Computed values

| Crystal | Space group | Case | Theory | Remark | θ$_{D}$ from elastic constants [K] |
|---|---|---|---|---|---|
| Mo$_{5}$Cr$_{2}$ | C2/m | - | GGA-PBEsol | - | 476.4 |
| SnAl$_{4}$Sb$_{2}$Se | I-42m | - | r²SCAN | - | 299.1 |
| SnPd$_{2}$Sb | Amm2 | - | PET-OMat-S (machine-learned potential) | - | 194.3 |
| AlSc$_{2}$Sb | Cmcm | - | GGA-PBEsol | - | 312.7 |
| SnNa$_{2}$MgSe$_{4}$ | I-4 | - | HSE06 | doubtful: it relaxed to a cell whose proportions differ from the given one's by over 8% | 165.1 |
| Y$_{6}$As$_{2}$P$_{3}$Te | C2/m | lattice fixed to that of La$_{6}$As$_{2}$P$_{3}$Te | GGA-PBEsol | - | 301.9 |
| BiAsTe | Pnma | - | r²SCAN | - | 164.8 |
| rock-salt neptunium mononitride | - | - | LDA | - | 329.6 |